Computed values

Ag2S2O7 (P-1) | DFT (r2SCAN) | ε_∞: 3.03 | ionic part of the relative permittivity: 5.44 | refraction index: 1.74 | Δn: 0.040 | R (below E_g): 0.073 | electronic polarisability: 13.7 Å³ per formula unit
monoclinic Ba2 O7 Ta2 (C2/m) | DFT (r2SCAN) | ε_∞: 2.99 | ionic part of the relative permittivity: 4.32 | refraction index: 1.73 | Δn: 0.024 | R (below E_g): 0.071 | electronic polarisability: 21.4 Å³ per formula unit
Cu2ZnSiTe3S (Cm) | DFT (r2SCAN) | ε_∞: 9.95 | ionic part of the relative permittivity: 2.16 | refraction index: 3.15 | Δn: 0.187 | R (below E_g): 0.269 | electronic polarisability: 34.6 Å³ per formula unit
tetragonal Hf2 La2 O5 S2 (I4/mmm) | hybrid DFT (HSE06) | ε_∞: 4.59 | refraction index: 2.14 | Δn: 0.069 | R (below E_g): 0.132 | electronic polarisability: 25.4 Å³ per formula unit
cubic Ca3 La1 P3 (P2_13) | hybrid DFT (HSE06) | ε_∞: 8.85 | refraction index: 2.97 | Δn: 0.000 | R (below E_g): 0.247 | electronic polarisability: 29.9 Å³ per formula unit
triclinic Er1 Na1 P2 S6 (P-1) | hybrid DFT (HSE06) | ε_∞: 4.74 | refraction index: 2.18 | Δn: 0.196 | R (below E_g): 0.137 | electronic polarisability: 29.7 Å³ per formula unit
orthorhombic Ba1 Cu1 La1 S3 (Pnma) | DFT (r2SCAN) | ε_∞: 6.64 | ionic part of the relative permittivity: 9.47 | refraction index: 2.58 | Δn: 0.056 | R (below E_g): 0.194 | electronic polarisability: 22.2 Å³ per formula unit
tetragonal Ag2 F6 Zr1 (P4_2/mnm) | DFT (r2SCAN) (remark: has imaginary modes) | ε_∞: 2.46 | ionic part of the relative permittivity: 5.48 | refraction index: 1.57 | Δn: 0.025 | R (below E_g): 0.049 | electronic polarisability: 11.8 Å³ per formula unit